Simulation summary

Formula	Symmetry	Case	Method	Remark	Result
cubic Fe₂SnGe	No. 225	-	hybrid DFT (HSE06)	doubtful: it includes the strain energy of another functional's geometry	ΔHf 0.85 eV per atom
monoclinic FeC₂N₂S₂	No. 12	-	DFT (LDA)	not the ground state	magnetic moment per atom 0.57 Bohr magnetons per atom
hexagonal Mo₃GaC₂	No. 194	-	PET-OMAD-S (machine-learned potential)	-	isotropic shear modulus μ (Hill approximation) 89.52 GPa; E_Hill 235.5 GPa; elastic stiffness coefficient c11 309.3 GPa; elastic stiffness coefficient c12 146.6 GPa; elastic stiffness coefficient c13 179.7 GPa; elastic stiffness coefficient c33 282.7 GPa
monoclinic Pt₄Si₃Ge	No. 6	-3% strain applied along the [001] axis	hybrid DFT (HSE06)	-	volume per atom 15.1 Å3/atom
monoclinic KLiCdS₂	No. 13	-	DFT-PBEsol	-	isotropic shear modulus μ (Hill approximation) 7.48 GPa; E_Hill 19.26 GPa; Poisson's ratio (Voigt–Reuss–Hill average) 0.288; longitudinal sound velocity vl (polycrystalline) 2.934 km s⁻¹; polycrystalline transverse sound velocity 1.601 km s⁻¹
tetragonal Cd₂SSe	No. 141	+0.75% biaxial strain parallel to (001)	CHGNet 0.3.0 (machine-learned potential)	-	strain energy per atom 0.633 meV per atom; average in-plane stress (tensile positive) 0.588 GPa
tetragonal Zr₂Ir	No. 140	+1.5% [100]/[001] shear strain	PET-OMat-S (machine-learned potential)	-	strain energy per atom 0.565 meV per atom; shear component of the stress tensor 0.588 GPa
tetragonal WRu₃Al₂	No. 123	+2% biaxial strain parallel to (100)	DFT (r2SCAN)	without LO-TO splitting	highest Γ-point phonon frequency 336 cm⁻¹
tetragonal TaV₄Mo₃	No. 123	-	PBEsol+SOC	-	average DOS within approximately ±0.2 eV of the Fermi level 1.074 states/eV per atom
orthorhombic Ba₆ZrSe₅S₃	No. 42	-	hybrid DFT (HSE06)	-	calculated energy gap 2.90 eV
rhombohedral ZnCN₂	No. 166	-	DFT (LDA)	-	isotropic shear modulus μ (Hill approximation) 22.71 GPa; E_Hill 64.32 GPa; maximum zone-centre vibrational frequency of the computational cell 2106 cm⁻¹; Poisson's ratio (Voigt–Reuss–Hill average) 0.416
cubic Zr₄BN₃	No. 221	-	hybrid DFT (HSE06)	-	average DOS within approximately ±0.2 eV of the Fermi level 0.263 states/eV per atom
trigonal Ga₅Al₃N₇P	No. 156	-	hybrid DFT (HSE06)	-	calculated energy gap 0.00 eV
HfS	I41md	-	DFT (LDA)	without LO-TO splitting	highest Γ-point phonon frequency 376 cm⁻¹
trigonal MgZn₅Te₆	No. 156	-	hybrid DFT (HSE06)	-	calculated energy gap 2.25 eV
tetragonal LaCu₂Zn₂	No. 139	-	r²SCAN+D3(BJ)	-	ΔHf -0.22 eV per atom